1. rutile TiO2 (P42/mnm), Pd on Ti's site, charge -2, spin 1, about D2h symmetry, nucleus: Ti with 6 O at 1.86 to 2.03 Å, 3.53 Å from the atom with the most spin, mean of 4 alike: HSE06 hybrid DFT net spin within the atom's Voronoi cell 0.021 electrons, integrated d spin density inside the atomic PAW sphere 0.021 electrons
2. polar orthorhombic (Pca21) Hf0.5Zr0.5O2 with Sr on 3.12% of the cation sites and W on 3.12% of the cation sites, stress-free, one quasi-random Hf15Zr15SrWO64 cell, uniform polarization reversal with the polar and spacer layers swapping roles: DFT (PBEsol) (remark: not checked against measurements) energy barrier to polarisation reversal, ΔEb 46.7 meV per formula unit, ΔE(reversed − initial), same dopant site occupancy 0.5 meV per formula unit, Ps = ΔP/2 along the c axis 53.0 μC/cm²
3. substrate-free Hf0.5Zr0.5O2 film with a thickness of 4 cation layers, cut parallel to the (001) plane of the polar Pca21 crystal, polar axis c, Hf and Zr in alternate planes, with 2 H2O taken up on each face per 26 Å² cell: one-shot HSE06 on r2SCAN+rVV10 orbitals and geometries (remark: not checked against measurements; includes the effect of the field from its faces' net charge; it may have no barrier to the lower form; only metastable) surface excess energy per unit area relative to the parent crystal and gaseous H2O at 0 K, averaged over both sides 0.093 J/m2, formation energy relative to monoclinic P21/c bulk and gas-phase H2O at 0 K 105.0 meV per cation
4. zinc blende ZnS, sulfur–zinc divacancy (Va(S)–Va(Zn)), in its lowest form at each charge: DD-r2SCAN (remark: not checked against measurements) relaxation volume in charge state -2 with the Fermi level at the valence band maximum -29.7 Å^3, V_rel (q = -2, EF = CBM) -49.5 Å^3, change in formation energy per unit tensile biaxial strain in the (001) plane for charge state -2 with the Fermi level at the valence band maximum 119 meV/%, minimum ∂E_form/∂ε over orientations, uniaxial tension along [110] with lateral relaxation, charge state -2, Fermi level at Ev 38 meV/%, strain coefficient of the formation energy (tension positive) for uniaxial loading along [110] with free lateral relaxation, most positive over orientations, charge -2, Fermi level at EV 83 meV/%
5. N2O* dissociation to NO* and N* on the Rh(111) surface with 1.9 preadsorbed EtCp ligands per nm², 1.57 nm² cell: rev-vdW-DF2 (remark: not checked against measurements) reaction energy for separately adsorbed reactants and products -1.74 eV
6. low quartz (SiO2), Re-on-Si substitution (Re(Si)), charge 0, spin 1/2, about C2 symmetry, nucleus: Si with 4 O at 1.61 to 1.62 Å, 3.11 Å from the atom with the most spin, mean of 2 alike: PBEsol on HSE06 geometries net spin within the atom's Voronoi cell 0.007 electrons
7. In-Zn-O in the amorphous phase (In:Zn at. ratio 1:1), O atom (of a hydroxyl; neighbours Zn at 2.03 Å (which has 4 O), In at 2.22 Å (6 O), In at 2.41 Å (5 O); H at 0.980 Å; 0.98 Å from the defect) at interstitial H (charge +1; as a hydroxyl; nearest metals In at 2.4 Å, Zn at 2.4 Å, In at 2.7 Å, Zn at 2.7 Å and In at 2.7 Å): LAK on r2SCAN geometries (remark: such values missed their lab check; a learned potential made the glass) C_Q(¹⁷O) -5.09 MHz, asymmetry ηQ of the quadrupole coupling tensor 0.36
8. hexagonal GaN, Be-In pair (Be(Ga)–In(Ga)), charge -1: r2SCAN meta-GGA (remark: such values missed their lab check) initial-state N 1s BE shift vs. pristine bulk (one atom, 1.1 Å from defect center) -0.97 eV, initial-state N 1s core-level binding-energy shift relative to the perfect crystal, averaged over 2 atoms 2.4 Å from the defect center -0.82 eV, initial-state N 1s core-level binding-energy shift relative to the perfect crystal, averaged over 2 atoms 2.7 Å from the defect center -0.52 eV, initial-state N 1s BE shift vs. pristine bulk (one atom, 3.2 Å from defect center) -0.88 eV, initial-state N 1s BE shift vs. pristine bulk (one atom, 3.5 Å from defect center) -0.44 eV, initial-state N 1s BE shift vs. pristine bulk (one atom, 3.6 Å from defect center) -0.50 eV
9. monoclinic ZrO2 (P21/c), C on O's site next to La on Zr's site, in its lowest form at each charge: r2SCAN meta-GGA (remark: not checked against measurements) minimum principal component of the elastic dipole tensor, charge state +3, Fermi level at the valence band maximum (positive for expansion) 2.5 eV, middle of the three eigenvalues of the elastic dipole P, charge state q = +3, Fermi level pinned at the VBM, P > 0 for expansion 23.8 eV, highest elastic dipole principal value for the defect with charge +3, Fermi level at the top of the valence band (expansion positive) 27.0 eV
10. (2×1)-reconstructed Si(100) surface with each dimer atom capped by a single H, band of the antisymmetric C-H stretch of CH3 bonded to C (12 modes per cell) at the reacting site after the step Si-H* + Hf(NEt2)4 → Si-Hf(NEt2)3* + HNEt2, 1.2 nm² cell: DFT (PBEsol) (remark: not checked against measurements; the product may have lower forms) infrared intensity per cell for polarization perpendicular to the surface 38 km/mol
11. SiH3N(CH3)2* → N(CH3)2* + SiH3* on MnP-type RhSi(011) (axes b < a < c), Si termination, 12.6 Si per nm² precoverage, 1.58 nm² cell: harmonic transition-state theory on optB88-vdW//rev-vdW-DF2 (remark: the same calculation in rev-vdW-DF2 missed its lab check on clean surfaces' barriers; the surface itself rearranges; the search may have missed a lower arrangement of the layer; DFT didn't follow the whole path) log10 k_fwd (s⁻¹) at 200 °C 8.8, log10 k_fwd (s⁻¹) at 300 °C 9.4, log10 k_fwd (s⁻¹) at 400 °C 9.9, log10(k_rev/s⁻¹) at 300 °C, per site at unit coverages 3.7, log10 of the probability of reaction per surface impingement from the gas at 300 °C -1.6
12. β-Si3N4, Hf-Hf pair (Hf(Si)–Hf(Si)), charge -1, spin 1/2, about C1 symmetry, nucleus: Si with 4 N at 1.64 to 1.74 Å, 3.1 Å from the atom with the most spin: PBEsol on HSE06 geometries net spin within the atom's Voronoi cell 0.015 electrons
13. asymmetric coincidence boundary in fcc Ir (Σ27, 35.4°, (1 -4 1)∥(-11 -4 5)) with an O interstitial, site ranked 64 of 123 from the most stable by a learned potential, 1.06 solute atoms per nm²: r2SCAN + Landauer transport (remark: this method missed its lab check on pure metals' clean boundaries) solute contribution to the specific grain boundary resistance 0.129 fΩ m², RA product 0.751 fΩ m², mean reflection coefficient for electrons arriving from the (1 -4 1) grain 60.8 %, mean reflection coefficient for electrons arriving from the (-11 -4 5) grain 60.0 %, Landauer conductance per unit area 0.8052 ×10¹⁵ S/m²
14. bimolecular metathesis of gaseous SiH(CH3)2(N(CH3)2) and AlH3 to gaseous SiH2(CH3)(N(CH3)2) and AlH2(CH3): transition-state theory with Eckart tunneling on PW6B95-D3(BJ)//ωB97X-D3(BJ) (remark: not checked against measurements) log₁₀[k∞(100 °C)/(cm³ molec⁻¹ s⁻¹)] -21.1, log₁₀[k∞(200 °C)/(cm³ molec⁻¹ s⁻¹)] -19.8, log₁₀[k∞(300 °C)/(cm³ molec⁻¹ s⁻¹)] -18.9, log₁₀[k∞(400 °C)/(cm³ molec⁻¹ s⁻¹)] -18.2
15. freestanding AlN thin film with (0001) orientation and 6 cation layers derived from the wurtzite structure (P63mc), 2×2 cell, with 1 × (NH2⁻ added on the positive face and H⁺ added on the negative face) per 33 Å² cell: r2SCAN+rVV10 (remark: not checked against measurements; unsure, as the film's gap is nearly or fully closed in r2SCAN+rVV10; without spin, though a triplet is lower in r2SCAN+rVV10; includes the effect of the field from its faces' net charge; it may have no barrier to the lower form; only metastable) surface excess energy per unit area relative to the parent crystal and gaseous NH3 at 0 K, averaged over both sides 2.697 J/m2, energy relative to bulk wurtzite (P63mc) and isolated NH3 at 0 K 467.5 meV per cation, E_rel with respect to the lowest minimum located for this film 114 meV per cation
16. In-Zn-O in the amorphous phase (In:Zn at. ratio 2:1), hydroxyl's H at two interstitial H from a split H2 (charge 0): HSE06 on r2SCAN geometries (remark: such values missed their lab check, which had only other elements; a learned potential made the glass) mean magnitude of the ²H quadrupolar coupling constant C_Q over 4 sites 0.216 MHz, smallest ²H NMR quadrupolar coupling magnitude C_Q in a set of 4 sites 0.173 MHz, maximum magnitude of the ²H quadrupolar coupling constant C_Q over 4 sites 0.272 MHz, ²H C_Q magnitude std. dev. (1σ, 4 sites) 0.041 MHz